Simulation summary

Calculations on KZr(HPO4)(PO4) in P2/c with r2SCAN yield a volume of 15 Å³ per atom.